rhombohedral intermetallic Sc<sub>2</sub>Zr<sub>3</sub> in R-3m, rhombohedral; r²SCAN; resistivity times mean free path along worst axis: 19.1 ×10⁻¹⁶ Ω m²
tetragonal intermetallic Co<sub>2</sub>Ni<sub>9</sub>Ir in P4/mmm, tetragonal; r²SCAN; resistivity times mean free path along worst axis: 7.89 ×10⁻¹⁶ Ω m²; spin polarisation of current: 53 %
monoclinic intermetallic Ti<sub>3</sub>Pd<sub>4</sub>Zn<sub>2</sub> in C2/m, monoclinic; r²SCAN; resistivity times mean free path along worst axis: 28.6 ×10⁻¹⁶ Ω m²
La2CoAgN in P4/mmm; r²SCAN; resistivity times mean free path along worst axis: 25.0 ×10⁻¹⁶ Ω m²